Computed values

At the r²SCAN level, the interstitially C-doped Σ9 (114)[1-10] symmetric tilt GB of bcc W (one C atom per 0.21 nm² of boundary, pulled along its normal at 0 K with the lateral lattice held, 34-site bicrystal 4.5 Å across at its narrowest with boundaries 13 Å apart) (remark: not checked against measurements) shows a change in ideal tensile strength relative to the clean grain boundary of 25.4 %.
According to GGA-PBEsol, interstitial B at the Σ9 (114)[1-10] symmetric tilt grain boundary in bcc Mo (one B atom per 0.21 nm² of boundary, pulled along its normal at 0 K with the lateral lattice held, 36-site bicrystal 4.5 Å across at its narrowest with boundaries 14 Å apart) (remark: not checked against measurements) has a change in ideal tensile strength relative to the clean grain boundary of 41.5 %.